{"formula": "rock salt Zn0.67Mg0.33O with uncompensated vacancies on 4.17% of the O sites", "case": "stress-free, one quasi-random Zn32Mg16O46 cell", "xc": "r²SCAN+rVV10", "average Bader charge of Zn [e]": 1.24, "average Bader charge of Mg [e]": 1.75, "average Bader charge of O [e]": -1.47}
{"formula": "wurtzite-type ZnO with sodium substituted on 25% and aluminum on 25% of the cation sites", "case": "fully relaxed, single Zn₂₄Na₁₂Al₁₂O₄₈ SQS", "xc": "r²SCAN+rVV10", "average Bader charge of Zn [e]": 1.28, "average Bader charge of Na [e]": 0.85, "average Bader charge of Al [e]": 2.56, "average Bader charge of O [e]": -1.49}
{"formula": "polar orthorhombic Hf₀.₅Zr₀.₅O₂ (space group 29) with cation-site Zn at 3.12% and compensating O vacancies on 1.56% of the O sublattice", "case": "(111) film, εxx = εyy = +2%, single SQS cell (Zr₁₆Hf₁₅ZnO₆₃)", "xc": "r²SCAN+rVV10", "average Bader charge of Zn [e]": 1.36, "average Bader charge of Hf [e]": 2.73, "average Bader charge of Zr [e]": 2.69, "average Bader charge of O [e]": -1.36}